Q: What does r²SCAN+SOC give for SbS2 in No. 12?
A: The intrinsic S(600 K) along the σ_max axis is -153 μV/K, the intrinsic S(900 K) along the σ_max axis is -128 μV/K, the thermoelectric power of the undoped crystal along its second-best conducting axis at 600 K is 522 μV/K, the thermoelectric power of the undoped crystal along its second-best conducting axis at 900 K is 344 μV/K, the intrinsic Seebeck coefficient along the least conductive principal axis at 600 K is -412 μV/K and the intrinsic Seebeck coefficient along the least conductive principal axis at 900 K is -212 μV/K.

Q: What does HSE06+SOC give for AgCu2PSe4 in No. 121?
A: The intrinsic thermopower at 600 K is -558 μV/K and the intrinsic thermopower at 900 K is -312 μV/K.